Calculations on Hg4SeS3 (space group Pmn21) with r2SCAN+rVV10 yield a states at Fermi level with spin-orbit coupling of 0.004 per eV per atom.